Computed values

When a surface Si atom (bonded to 3 Si, and to O of the adsorbate; 4.2 Å below the adsorbate-free surface's top heavy atom; one of 4 alike) beside reacted RuO4 (split into O2Ru (on Si) and 2 × O (on Si)) on Si(100)-(2×1) with one OH and one H coadsorbed on each dimer in a non-alternating arrangement along the row (at a coverage of 0.85/nm²) is calculated with PBEsol ΔSCF on r²SCAN+rVV10 geometries (remark: its lab check passed, but had no case like this; other products may be lower), the core-level Si 2p3/2 binding energy (from the vacuum level of the adsorbate-free surface, calibrated to one measured line) is 104.29 eV and the core-level Si 2p3/2 binding-energy shift (relative to the substrate's own line) is 0.58 eV.